Relaxed structures from a DFT study of one Hf atom on free-standing monolayer 1H-MoTe2 with two Te vacancies, one in each face and as close as they can be

They can include metastable forms and reference structures, such as a clean host or a free molecule. Learned potentials proposed many of the starting structures, and made any amorphous part.

A slab (HfMo21Te40), relaxed in r2SCAN+rVV10:
62
Lattice="15.928 3.0653 0 -10.6187 12.2614 0 0 0 18" pbc="T T F"
Te -1.681 2.982 7.155
Te 1.744 2.972 7.159
Te 5.325 3.036 7.205
Te 12.509 3.041 7.159
Te 8.908 3.056 7.201
Te -3.503 6.087 7.199
Te 0.035 6.097 7.206
Te 3.557 6.084 7.201
Te 7.107 6.115 7.195
Te 10.663 6.111 7.205
Te -5.3 9.182 7.206
Te -1.743 9.179 7.192
Te 1.816 9.201 7.199
Te 5.331 9.197 7.205
Te 8.855 9.204 7.201
Te -7.14 12.225 7.155
Te -3.541 12.251 7.199
Te 0.038 12.259 7.206
Te 3.594 12.332 7.155
Te 7.066 12.33 7.159
Mo 1.607 0.888 8.955
Mo -3.47 4.026 8.985
Mo 0.032 4.016 8.977
Mo 3.53 4.021 8.986
Mo 14.382 3.965 8.955
Mo 7.119 4.071 8.992
Mo 10.709 4.064 8.986
Mo -5.282 7.121 8.989
Mo -1.745 7.131 8.988
Mo 1.81 7.143 8.989
Mo 5.331 7.126 8.992
Mo 8.87 7.147 8.992
Mo -7.102 10.225 8.977
Mo -3.515 10.206 8.988
Mo 0.033 10.201 8.988
Mo 3.584 10.26 8.986
Mo 7.082 10.26 8.986
Mo -5.342 13.254 8.986
Mo -1.755 13.275 8.989
Mo 1.843 13.298 8.977
Mo 5.329 13.489 8.956
Te -1.676 2.926 10.775
Te 1.734 2.918 10.772
Te 5.327 3.037 10.77
Te 8.912 3.056 10.779
Te 12.56 3.06 10.773
Te -3.501 6.083 10.779
Te 0.033 6.091 10.762
Te 3.556 6.08 10.779
Te 7.107 6.115 10.789
Te 10.662 6.112 10.77
Te -5.305 9.186 10.762
Te -1.743 9.179 10.785
Te 1.818 9.205 10.78
Te 5.331 9.195 10.77
Te 8.852 9.207 10.779
Hf -10.591 12.245 10.845
Te -7.192 12.249 10.774
Te -3.545 12.251 10.779
Te 0.044 12.261 10.762
Te 3.639 12.364 10.776
Te 7.025 12.365 10.773

A slab (HfMo21Te40, net moment 2 μB), relaxed in r2SCAN+rVV10:
62
Lattice="15.928 3.0653 0 -10.6187 12.2614 0 0 0 18" pbc="T T F"
Te -1.71 2.999 7.159
Te 1.715 2.989 7.162
Te 5.295 3.052 7.209
Te 8.878 3.072 7.204
Te 12.479 3.058 7.162
Te -3.531 6.104 7.203
Te 0.006 6.113 7.213
Te 3.528 6.101 7.204
Te 7.078 6.131 7.196
Te 10.636 6.127 7.21
Te -5.329 9.199 7.211
Te -1.771 9.196 7.196
Te 1.786 9.218 7.203
Te 5.302 9.215 7.209
Te 8.826 9.22 7.203
Te -7.168 12.242 7.157
Te -3.569 12.267 7.203
Te 0.01 12.277 7.213
Te 3.564 12.348 7.158
Te 7.038 12.347 7.161
Mo 1.587 0.909 8.961
Mo -3.497 4.044 8.99
Mo 0.003 4.03 8.982
Mo 3.499 4.039 8.99
Mo 14.346 3.986 8.961
Mo 7.09 4.089 8.995
Mo 10.679 4.078 8.99
Mo -5.312 7.137 8.992
Mo -1.775 7.148 8.993
Mo 5.303 7.142 8.995
Mo 1.783 7.16 8.993
Mo 8.84 7.164 8.995
Mo -7.132 10.243 8.98
Mo -3.543 10.224 8.992
Mo 0.004 10.217 8.993
Mo 3.553 10.278 8.989
Mo 7.055 10.277 8.988
Mo -5.37 13.267 8.989
Mo -1.786 13.292 8.993
Mo 1.815 13.316 8.982
Mo 5.302 13.498 8.96
Hf -0.001 0 10.842
Te -1.705 2.945 10.782
Te 1.706 2.937 10.78
Te 5.298 3.054 10.772
Te 8.881 3.073 10.784
Te 12.528 3.076 10.78
Te -3.531 6.101 10.784
Te 0.005 6.108 10.765
Te 3.528 6.098 10.784
Te 7.078 6.132 10.792
Te 10.633 6.129 10.772
Te -5.334 9.202 10.764
Te -1.772 9.196 10.79
Te 1.789 9.221 10.785
Te 5.303 9.212 10.771
Te 8.824 9.223 10.782
Te -7.217 12.264 10.781
Te -3.574 12.267 10.784
Te 0.015 12.279 10.765
Te 3.609 12.379 10.781
Te 6.998 12.38 10.779

A slab (HfMo21Te40), relaxed in r2SCAN+rVV10:
62
Lattice="15.928 3.0653 0 -10.6187 12.2614 0 0 0 18" pbc="T T F"
Te -1.861 3.273 6.749
Te -6.966 12.105 6.793
Te 1.58 2.785 6.908
Te 5.231 3.012 6.921
Te -3.564 6.148 6.947
Te 0.015 6.25 6.875
Te 7.123 12.297 6.93
Te 3.471 6.098 6.992
Te 6.993 6.132 6.995
Te 10.526 6.058 6.996
Te -5.227 9.146 6.951
Te -1.708 9.247 7.036
Te 8.812 9.191 7.03
Te 5.245 9.282 7.033
Te -3.478 12.268 7.02
Te 8.86 3.07 7.125
Te 1.826 9.322 7.08
Te 0.101 12.382 7.125
Te 3.667 12.609 7.356
Te 12.773 3.271 7.671
Mo -0.525 1.394 8.217
Mo 1.875 0.44 8.625
Mo -0.09 4.201 8.616
Mo 3.421 3.94 8.693
Mo 12.232 7.163 8.735
Mo -5.356 13.249 8.738
Mo 6.918 4.07 8.778
Mo -1.75 7.116 8.754
Mo 8.792 7.116 8.801
Mo -5.276 7.155 8.778
Mo 1.714 7.16 8.782
Mo 5.243 7.176 8.787
Mo -6.984 10.146 8.754
Mo -3.544 10.206 8.796
Mo 7.04 10.272 8.803
Mo 5.861 13.654 8.822
Mo 0.028 10.281 8.87
Mo 3.591 10.318 8.902
Mo -1.769 13.259 8.893
Mo 10.535 4.185 8.967
Mo 1.622 13.319 9.152
Hf 14.289 2.897 10.088
Te -1.815 2.834 10.247
Te 1.513 2.674 10.26
Te 5.134 3.005 10.544
Te 3.451 6.01 10.508
Te 8.641 3.092 10.625
Te -3.521 6.095 10.564
Te -0.02 6.068 10.569
Te 6.978 6.118 10.576
Te -5.257 9.148 10.603
Te -1.77 9.15 10.574
Te 1.794 9.199 10.626
Te 5.318 9.192 10.623
Te 8.829 9.208 10.552
Te -7.08 12.152 10.608
Te -3.615 12.245 10.598
Te 10.543 6.228 10.67
Te 7.194 12.3 10.662
Te 3.767 12.426 10.736
Te -0.128 12.18 10.822
Te 11.836 3.023 11.251

A slab (HfMo21Te40, net moment 2 μB), relaxed in r2SCAN+rVV10:
62
Lattice="15.928 3.0653 0 -10.6187 12.2614 0 0 0 18" pbc="T T F"
Te -6.886 12.117 6.852
Te 7.108 12.172 6.887
Te 12.195 3.016 7.127
Te -5.271 9.057 7.121
Te 5.211 3.148 7.171
Te 7.046 6.15 7.228
Te 8.869 9.122 7.224
Te 1.753 9.296 7.244
Te 5.241 9.286 7.249
Te -0.137 12.23 7.156
Te -3.586 12.272 7.159
Te 8.765 3.064 7.294
Te -3.459 5.966 7.264
Te 10.68 6.089 7.263
Te 0.008 6.168 7.255
Te 3.478 6.186 7.313
Te -1.79 9.17 7.254
Te 3.511 12.541 7.296
Te 1.712 2.943 7.473
Te -1.517 2.699 7.606
Mo -9.301 12.028 8.062
Mo -7.162 10.088 8.793
Mo 5.231 1.103 8.892
Mo 5.68 13.103 8.916
Mo 6.948 4.111 9.029
Mo -5.267 7.079 8.992
Mo 8.847 7.085 9.034
Mo 5.315 7.233 9.031
Mo -3.641 10.225 8.953
Mo -0.037 10.282 9.035
Mo 7.108 10.31 8.96
Mo 3.485 10.378 9.03
Mo -1.864 13.203 9.024
Mo 1.436 13.269 9.046
Hf 14.163 3.091 9.089
Mo 3.543 4.115 9.093
Mo 10.556 4.1 9.069
Mo 12.427 7.025 9.114
Mo -1.778 7.125 9.058
Mo 1.697 7.281 9.084
Mo 0.084 4.332 9.21
Mo 0.524 1.64 9.52
Te -7.618 12.393 10.226
Te -5.393 9.196 10.707
Te 3.59 12.621 10.719
Te 5.238 3.015 10.845
Te 8.728 3.04 10.789
Te -3.534 6.062 10.847
Te 7.039 6.149 10.836
Te 3.537 6.245 10.827
Te -1.867 9.237 10.776
Te 8.839 9.182 10.76
Te 5.3 9.338 10.765
Te -3.745 12.256 10.759
Te -1.637 2.836 10.892
Te 10.606 6.099 10.879
Te 1.762 9.355 10.857
Te -0.173 12.232 10.917
Te 7.197 12.27 10.895
Te 12.153 3 11.006
Te -0.03 6.341 10.972
Te 1.79 3.363 11.148

A slab (HfMo21Te40, net moment 2 μB), relaxed in r2SCAN+rVV10:
62
Lattice="15.928 3.0653 0 -10.6187 12.2614 0 0 0 18" pbc="T T F"
Te 12.242 2.921 7.084
Te 1.787 3.246 7.139
Te 3.574 6.343 7.101
Te -3.475 12.133 7.091
Te 3.41 12.33 7.125
Te 8.782 3.031 7.203
Te -3.497 5.963 7.232
Te 10.646 6.079 7.227
Te 0.009 6.161 7.156
Te 7.077 6.162 7.218
Te -5.267 9.091 7.152
Te -1.797 9.106 7.203
Te 1.751 9.235 7.211
Te 5.321 9.331 7.207
Te 8.81 9.256 7.233
Te -7.089 12.166 7.213
Te -0.098 12.188 7.19
Te -1.585 2.66 7.282
Te 5.239 3.015 7.29
Te 6.835 12.601 7.326
Hf 0.551 1.276 9
Mo 3.262 1.912 9.001
Mo 13.95 3.506 9
Mo 10.567 4.009 9
Mo 7.063 4.094 9
Mo 0.022 4.211 9
Mo 3.5 4.496 9
Mo 12.493 6.948 9
Mo -5.264 7.1 8.999
Mo -1.749 7.075 9
Mo 1.782 7.18 9
Mo 5.307 7.249 8.999
Mo 8.857 7.166 8.999
Mo -6.942 10.096 9
Mo -3.547 10.164 9
Mo -0.064 10.175 9
Mo 3.514 10.293 9
Mo 7.023 10.376 8.999
Mo -5.084 12.983 9
Mo -1.851 13.22 9
Mo 1.623 13.218 9
Mo 4.728 13.638 8.999
Te -1.586 2.66 10.718
Te 5.24 3.016 10.71
Te 6.834 12.601 10.673
Te 8.782 3.031 10.796
Te -3.497 5.963 10.767
Te 10.645 6.079 10.772
Te 0.009 6.162 10.844
Te 7.078 6.162 10.781
Te -5.267 9.091 10.847
Te -1.797 9.107 10.796
Te 1.751 9.235 10.788
Te 5.322 9.331 10.791
Te 8.81 9.256 10.766
Te -7.088 12.166 10.787
Te -0.098 12.188 10.809
Te 12.242 2.921 10.916
Te 1.787 3.247 10.861
Te 3.574 6.343 10.898
Te -3.474 12.133 10.909
Te 3.411 12.33 10.874

A slab (HfMo21Te40, net moment 2 μB), relaxed in r2SCAN+rVV10:
62
Lattice="15.928 3.0653 0 -10.6187 12.2614 0 0 0 18" pbc="T T F"
Te 1.929 3.48 6.965
Te 3.321 12.183 7.034
Te -0.022 6.295 7.138
Te -5.319 9.208 7.121
Te 12.535 2.954 7.157
Te 8.921 3.103 7.229
Te 5.346 3.161 7.202
Te -3.487 6.055 7.244
Te 10.806 6.094 7.218
Te 7.185 6.2 7.217
Te 3.607 6.304 7.235
Te 1.71 9.244 7.181
Te 8.875 9.244 7.231
Te -1.848 9.251 7.217
Te 5.314 9.287 7.183
Te -3.686 12.325 7.223
Te -0.126 12.271 7.188
Te -7.392 12.44 7.235
Te 6.931 12.405 7.266
Te -1.385 2.688 7.363
Mo 5.176 1.146 9
Hf 1.1 1.846 9
Mo 14.417 3.345 9
Mo -3.317 3.951 9
Mo 10.782 4.049 9
Mo 7.136 4.15 9
Mo 3.643 4.252 9
Mo 0.186 4.392 9
Mo -5.28 7.215 9
Mo -1.773 7.203 9
Mo 8.998 7.165 9
Mo 1.723 7.264 9
Mo 5.412 7.294 9
Mo -6.918 10.232 9
Mo 3.49 10.211 9
Mo -3.651 10.261 9
Mo -0.05 10.259 9
Mo 7.044 10.262 9
Mo -9.246 11.485 9
Mo 4.769 13.077 9
Mo 1.682 13.204 9
Mo -1.85 13.299 9
Te -1.385 2.688 10.637
Te 6.931 12.405 10.734
Te 12.535 2.954 10.843
Te 8.921 3.103 10.771
Te 5.346 3.161 10.797
Te -3.487 6.055 10.756
Te 10.806 6.095 10.782
Te 7.185 6.2 10.783
Te 3.607 6.304 10.765
Te 1.71 9.244 10.819
Te 8.875 9.244 10.769
Te -1.848 9.251 10.783
Te 5.314 9.287 10.817
Te -3.686 12.325 10.777
Te -0.126 12.271 10.812
Te -7.392 12.44 10.765
Te -0.022 6.295 10.862
Te -5.319 9.208 10.879
Te 1.929 3.48 11.035
Te 3.321 12.183 10.966

A slab (HfMo21Te40, net moment 2 μB), relaxed in r2SCAN+rVV10:
62
Lattice="15.928 3.0653 0 -10.6187 12.2614 0 0 0 18" pbc="T T F"
Te 1.904 3.426 6.743
Te -1.756 3.345 6.77
Te 0.015 6.409 7.026
Te 5.401 3.078 7.236
Te -3.603 6.229 7.209
Te 3.628 6.292 7.208
Te 10.612 6.091 7.266
Te 7.116 6.206 7.306
Te -5.356 9.28 7.304
Te -1.811 9.294 7.291
Te 1.786 9.295 7.302
Te -3.575 12.292 7.331
Te 8.959 3.09 7.372
Te 5.328 9.341 7.401
Te 8.777 9.323 7.395
Te -0.011 12.31 7.368
Te 3.431 12.269 7.376
Te 12.731 3.07 7.546
Te -7.339 12.412 7.579
Te 6.889 12.642 7.652
Hf 0.157 1.558 7.937
Mo 0.08 4.319 8.659
Mo -3.526 4.106 8.9
Mo 3.584 4.158 8.886
Mo -1.749 7.166 8.975
Mo 1.753 7.185 8.993
Mo 5.338 1.101 9.144
Mo 7.097 4.148 9.083
Mo -5.293 7.242 9.103
Mo 5.346 7.218 9.113
Mo 8.898 7.18 9.108
Mo -3.587 10.245 9.132
Mo -0.022 10.226 9.116
Mo -1.796 13.284 9.149
Mo 10.758 4.093 9.166
Mo 3.499 10.207 9.211
Mo 7.023 10.356 9.234
Mo -6.908 10.24 9.264
Mo 1.688 13.2 9.295
Mo 4.788 13.2 9.425
Mo 14.397 3.076 9.633
Mo -9.192 11.868 9.573
Te -1.552 2.725 10.151
Te 1.683 2.671 10.23
Te 0.009 6.022 10.729
Te 5.256 3.168 10.84
Te -3.465 6.072 10.774
Te 3.491 6.092 10.79
Te 8.858 3.125 10.892
Te 7.122 6.176 10.899
Te 10.768 6.186 10.853
Te -1.787 9.131 10.858
Te 1.699 9.097 10.91
Te 8.875 9.255 10.909
Te -3.556 12.286 10.948
Te -5.214 9.149 11.027
Te 5.306 9.208 10.983
Te -0.141 12.176 10.995
Te -6.945 12.26 11.111
Te 6.991 12.513 11.056
Te 12.281 2.922 11.239
Te 3.298 12.081 11.257

A slab (HfMo21Te40, net moment 2 μB), relaxed in r2SCAN+rVV10:
62
Lattice="15.928 3.0653 0 -10.6187 12.2614 0 0 0 18" pbc="T T F"
Te 1.794 3.368 6.85
Te 12.156 3.002 6.996
Te -0.028 6.346 7.028
Te -1.635 2.841 7.107
Te 10.608 6.103 7.122
Te 1.762 9.36 7.145
Te -0.171 12.237 7.087
Te 7.197 12.274 7.11
Te 5.242 3.02 7.157
Te 8.731 3.044 7.214
Te -3.532 6.066 7.153
Te 7.042 6.153 7.166
Te 3.54 6.25 7.174
Te -1.866 9.242 7.227
Te 8.841 9.187 7.243
Te 5.302 9.342 7.239
Te -3.743 12.26 7.244
Te -5.392 9.202 7.296
Te 3.592 12.624 7.287
Te -7.613 12.397 7.776
Mo 0.527 1.648 8.481
Mo 0.088 4.336 8.789
Hf 14.165 3.097 8.912
Mo 3.545 4.121 8.908
Mo 10.56 4.104 8.933
Mo 12.429 7.029 8.887
Mo -1.776 7.128 8.942
Mo 1.698 7.286 8.917
Mo 6.95 4.116 8.973
Mo -5.264 7.083 9.01
Mo 8.851 7.09 8.969
Mo 5.317 7.235 8.972
Mo -0.035 10.286 8.968
Mo 7.11 10.313 9.044
Mo 3.484 10.38 8.974
Mo -1.862 13.207 8.979
Mo 1.438 13.273 8.957
Mo 5.235 1.108 9.111
Mo -3.64 10.23 9.05
Mo 5.681 13.108 9.092
Mo -7.159 10.092 9.211
Mo -9.299 12.035 9.938
Te -1.515 2.704 10.394
Te 1.714 2.948 10.529
Te 8.768 3.069 10.708
Te -3.456 5.969 10.737
Te 10.683 6.093 10.739
Te 0.01 6.172 10.745
Te 3.479 6.191 10.689
Te -1.789 9.173 10.748
Te 3.511 12.54 10.709
Te 5.214 3.153 10.831
Te 7.05 6.154 10.774
Te 8.872 9.126 10.779
Te 1.753 9.298 10.759
Te 5.243 9.289 10.754
Te -0.135 12.234 10.847
Te -3.584 12.276 10.845
Te 12.199 3.021 10.875
Te -5.269 9.061 10.883
Te -6.884 12.121 11.15
Te 7.112 12.174 11.118

A slab (HfMo21Te40, net moment 2 μB), relaxed in r2SCAN+rVV10:
62
Lattice="15.928 3.0653 0 -10.6187 12.2614 0 0 0 18" pbc="T T F"
Te 1.777 3.381 6.958
Te 12.359 2.962 7.093
Te -0.056 6.4 7.087
Te 5.176 3.013 7.218
Te 8.788 3.04 7.232
Te -3.519 6.045 7.215
Te 10.7 6.048 7.219
Te 7.067 6.082 7.206
Te -5.384 9.105 7.195
Te 8.857 9.096 7.21
Te 5.282 9.177 7.2
Te -1.874 9.251 7.215
Te 1.745 9.311 7.189
Te -7.356 12.149 7.152
Te 7.022 12.148 7.165
Te -3.71 12.256 7.228
Te -0.069 12.262 7.213
Te 3.569 12.316 7.16
Te -1.506 2.942 7.294
Te 3.487 6.213 7.261
Mo 5.078 0.994 9.001
Mo 0.734 2.118 9
Hf 14.278 3.56 9.001
Mo -3.44 3.998 9.001
Mo 6.972 4.046 9.002
Mo 10.634 4.022 9.001
Mo 3.399 4.092 9.001
Mo 0.107 4.581 9
Mo -5.305 7.068 9.002
Mo 8.883 7.051 9.002
Mo -1.806 7.195 9.001
Mo 5.322 7.16 9.002
Mo 1.664 7.299 9.001
Mo -7.173 10.058 9.001
Mo 7.07 10.114 9.002
Mo -3.683 10.202 9.002
Mo -0.063 10.241 9.002
Mo 3.535 10.257 9.002
Mo -9.308 12.234 9.001
Mo -1.87 13.25 9.002
Mo 1.775 13.208 9.001
Mo 5.344 13.216 9.001
Te -1.506 2.942 10.706
Te 3.487 6.213 10.742
Te 5.176 3.013 10.784
Te 8.788 3.04 10.772
Te -3.519 6.045 10.787
Te 10.701 6.048 10.784
Te 7.067 6.082 10.797
Te -5.385 9.105 10.808
Te 8.857 9.096 10.793
Te 5.282 9.177 10.804
Te -1.874 9.251 10.788
Te 1.745 9.311 10.814
Te 7.021 12.148 10.838
Te -3.711 12.256 10.775
Te -0.069 12.263 10.791
Te 3.569 12.316 10.843
Te 12.359 2.962 10.91
Te -0.055 6.399 10.914
Te -7.357 12.149 10.85
Te 1.777 3.38 11.042

A slab (HfMo21Te40, net moment 2 μB), relaxed in r2SCAN+rVV10:
62
Lattice="15.928 3.0653 0 -10.6187 12.2614 0 0 0 18" pbc="T T F"
Te 12.332 2.963 7.133
Te -0.025 6.188 7.143
Te 3.528 6.336 7.103
Te -6.974 12.196 7.139
Te -3.456 12.177 7.086
Te 3.329 12.265 7.083
Te 8.804 3.069 7.21
Te 1.702 3.165 7.2
Te -3.531 6.003 7.229
Te 10.624 6.109 7.22
Te 7.056 6.179 7.213
Te -5.306 9.132 7.165
Te -1.831 9.141 7.207
Te 1.694 9.23 7.203
Te 5.284 9.33 7.227
Te 8.774 9.287 7.238
Te -0.107 12.225 7.182
Te -1.617 2.692 7.323
Te 5.22 3.064 7.294
Te 6.809 12.631 7.288
Mo 3.261 1.913 9
Mo 14.14 3.436 9
Mo 10.598 4.048 9
Mo 7.064 4.125 9
Mo -0.032 4.26 9
Mo 3.421 4.49 9
Mo 12.443 6.995 9
Mo -5.301 7.138 9
Mo -1.778 7.107 9
Mo 1.74 7.196 9
Mo 5.277 7.237 9
Mo 8.824 7.19 9
Mo -6.979 10.169 9
Mo -3.58 10.209 9
Mo -0.092 10.211 9
Mo 3.444 10.272 9
Mo 6.996 10.425 9
Hf -9.262 12.139 9
Mo -5.043 13.046 9
Mo 1.619 13.219 9
Mo -1.84 13.255 9
Mo 4.696 13.43 9
Te -1.617 2.692 10.677
Te 5.22 3.065 10.707
Te 6.809 12.631 10.712
Te 8.804 3.069 10.79
Te 1.702 3.164 10.8
Te -3.531 6.003 10.771
Te 10.624 6.109 10.78
Te 7.056 6.18 10.788
Te -5.306 9.132 10.835
Te -1.831 9.141 10.793
Te 1.694 9.23 10.798
Te 5.284 9.331 10.773
Te 8.774 9.287 10.763
Te -0.107 12.225 10.818
Te 12.332 2.963 10.867
Te -0.025 6.188 10.858
Te 3.528 6.336 10.897
Te -6.974 12.196 10.861
Te -3.456 12.177 10.915
Te 3.329 12.265 10.917
